First-principles data

r2SCAN+rVV10 gives H2O adsorbed on a full inhibitor layer of (dimethylamino)trimethylsilane (bound by SiMe3(NMe2) + H* → SiC3H9* + C2H7N; 2.5 per nm²) on amorphous HfO2 with 6.7×10¹⁴ OH/cm² (cell footprint 1.19 nm²) (remark: one patch of a glass that a learned potential made) a change in the cell's dipole moment on adsorption (positive if its positive end points outward) of -0.01 e Å, a zero-point correction to the adsorption energy of 0.11 eV and a harmonic entropy of adsorption (250 °C, 1 bar) of -153 J/(mol K).
PBEsol ΔSCF on r2SCAN geometries predicts that a pair made of a N substitutional on O and Li at an interstitial site (N(O)–Li(i)) in wurtzite ZnO (charge 0, atom: Li with 2 O at 1.91 Å, 1 N at 1.93 Å and 6 Zn at 2.40 to 2.41 Å, part of the defect) (remark: such values missed their lab check, which had only other elements) has a core-level Li 1s binding-energy shift (relative to Li on Zn's site at charge -1) of 1.39 eV.
transition-state theory on r2SCAN+rVV10 gives the reaction O-[C8H11O2Si]* + MoCl5 → O-MoCl4* + [C8H11O2Si]Cl at a full inhibitor layer of trimethoxy(phenyl)silane (bound by SiPh(OMe)3 + H* → SiC8H11O2* + CH4O; 2.1 per nm²), less one molecule per cell, on amorphous SiO2 with 4.1×10¹⁴ OH/cm² (cell footprint 1.45 nm², gas pressure set to 10 Pa) (remark: not checked against measurements; one patch of a glass that a learned potential made; the reference layer relaxed to a lower form; the slab has a lower form; with estimated vibrations) a log10 of the prefactor of the reaction from the adsorbed state in s⁻¹ (400 °C) of 13.2 and a log10 of the rate constant of the reaction from the adsorbed state in s⁻¹ (400 °C) of -5.9.
RPBE//rev-vdW-DF2 gives the dissociation of Co(cyclo[CCHCHCHCH])(CO)2* into Co(CO)2* and cyclo[CCHCHCHCH]* on Al/Co-terminated CoAl(110) (remark: no saddle, and the path may rise further) an energy of the proposed path's top above the adsorbed reactant of 1.13 eV.
GGA-PBEsol gives the step running along the [1-10] direction on the (110) facet of W (#229) (11-fold coordinated W atom (neighbors within 3.28 Å) on the stepped (5 5 -2) surface with 7.9 Å wide terraces and unreconstructed single-layer steps) an outward displacement from the bulk site (normal to the vicinal surface) of 0.00 Å, a mean change in its bond lengths from the bulk of -0.7 % and a centre of its occupied d states (relative to the Fermi level) of -2.62 eV.
GGA-PBEsol gives the band of the rock of PH2 bonded to Si (one mode per cell) at the reacting site after the step PH3(g) → PH2* + H* (at the two atoms of one dimer (bare Si and bare C)) on clean Si(001)-(2×1) surface (cell covering 2.4 square nanometres) (remark: not checked against measurements; the product may have lower forms) an infrared intensity (per cell, field normal to the surface) of 0.2 km/mol.
LAK on r2SCAN geometries gives an In atom (bonded to 5 O; 3.64 Å from the defect) at interstitial H (charge +1; as a hydroxyl; nearest metals In at 2.7 Å, In at 2.7 Å, In at 2.8 Å, In at 2.8 Å and In at 2.9 Å) in In-Ga-Zn oxide (amorphous, 10:1:1 metal atomic ratio) (remark: such values missed their lab check, which had only other elements; a learned potential made the glass) a quadrupole coupling C_Q of ¹¹⁵In of 187 MHz.
transition-state theory on rev-vdW-DF2//r2SCAN+rVV10 (no better than guessing on published processes) predicts that the initial uptake of MoO2Cl2 after the inhibitor butylphosphonic acid (100 Pa; a layer with a one-molecule gap in each cell wherever it stays) on bare molybdenum(110) versus amorphous SiO2, OH coverage 4.1 nm⁻² (at 10 Pa precursor) (remark: this method missed its lab check on sticking probabilities; first steps on ideal surfaces, not a film's selectivity; one patch of a glass that a learned potential made; the slab has a lower form; this approach missed its lab check on selectivity; uptake on SiO2 may be too high) has a log10 of the uptake rate on Mo(110) over that on SiO2 (250 °C) of -13.1.
r2SCAN+rVV10 predicts that initially bare Cu(111), after adsorbing 4.6 N per nm² (0.66 nm² cell) (remark: a rebuilt layer, which a real surface needn't reach) has a mean Bader charge (added N bonded to 4 Cu) of -1.12 e and a mean N-Cu bond length (added N bonded to 4 Cu) of 1.859 Å.
r2SCAN+rVV10 gives monoclinic (P21/c) HfO2 with Y on 6.25% of the cation sites and compensating vacancies on 1.56% of the O sites (clamped to the polar phase's (001) plane at +3% biaxial strain, in its own lowest orientation, one quasi-random Hf30Y2O63 cell) a mean Bader charge of Y of 2.23 e, a mean Bader charge of Hf of 2.72 e and a mean Bader charge of O of -1.37 e.
r²SCAN gives Ti migration by the interstitial mechanism in monoclinic ZrO2 (P21/c) (path: the lowest for long-range travel along one line, charge +4) (remark: a rival form or path lies close; it may have changed its form; not checked against measurements) a migration barrier at a hydrostatic volume change of +1.5% of 2.126 eV, a migration barrier at +2% biaxial strain in the (001) plane of 2.065 eV and a migration barrier at +1% strain under uniaxial stress along [100] of 2.211 eV.
transition-state theory on r2SCAN+rVV10 with RPBE's prefactor gives a single Cu adatom on fcc Co(111) (remark: this method missed its lab check on barriers; only a scale, as the barrier is under 3 kT) a rate per path of hopping in the easiest direction (25 °C) of 1.7e+11 s⁻¹, a rate per path of hopping in the easiest direction (100 °C) of 2.7e+11 s⁻¹, a rate per path of hopping in the easiest direction (250 °C) of 4.6e+11 s⁻¹ and a rate per path of hopping in the easiest direction (400 °C) of 6.1e+11 s⁻¹.